Within r2SCAN, Ti3O5 (#12) (wavelength: 555, thickness: 200) is found to have a least plasma energy over polarisations of 0.70 eV, a ratio of the second-greatest to the greatest of the three principal plasma energies of 0.70, a reflectance at 555 nm of 7 %, a plasmonic quality −ε1/ε2 at 555 nm of 0.00, a lightness L* of 33 and a redness a* of 4.
Within AMSET without the carriers' screening of phonons (r2SCAN's bands fitted to HSE06's, with spin-orbit coupling), GaZn2HgCu3SiTe8 (#3) is found to have a mobility of holes at 600 K by AMSET of 56 cm²/(V s), a peak power factor with holes at 600 K by AMSET of 19.3 μW/(cm K²), a Seebeck coefficient with 10¹⁹ holes per cm³ at 600 K by AMSET of 361 μV/K, a peak figure of merit with holes at 600 K for an assumed lattice of 0.77, a mobility of holes at 600 K by AMSET along the second-best axis of 57 cm²/(V s) and a rate at which polar phonons scatter holes in the pure crystal at 600 K of 57.3 per ps.
Within r2SCAN, LiAuGe2Cl6 (Pa-3) is found to have a density of 3.60 g/cm³, an energy above competing phases of 18 meV/atom and a cohesive energy of 3.14 eV/atom.
SnCdK2TeSeS2 (#8) was studied in r2SCANh, where its formation energy equals -1.0 eV/atom.